Computed values

r²SCAN run on FeIr2Al3 intermetallic [P4/mmm, tetragonal] (remark: doubtful: the average over energy may be far from the value at the Fermi level itself, and can even change the other way) finished: density of states within about 0.2 eV of the Fermi energy = 0.330 states/eV per atom
r²SCAN run on zirconium platinum nickel silicide (Zr2PtNiSi4) [Pm, monoclinic], (100)-plane biaxial strain: -1.5% finished: density of states within about 0.2 eV of the Fermi energy = 0.507 states/eV per atom, elastic strain energy = 5.106 meV per atom, ⟨σ_∥⟩ (tension positive) = -3.428 GPa
HSE run on Hf2AuAl intermetallic [I4/mmm, tetragonal] finished: density of states within about 0.2 eV of the Fermi energy = 0.609 states/eV per atom, mean carrier speed at the Fermi energy = 5.077 10⁵ m/s
r2SCAN+rVV10 run on Ni2PtAl3 intermetallic [Cmmm, orthorhombic] finished: density of states within about 0.2 eV of the Fermi energy = 0.378 states/eV per atom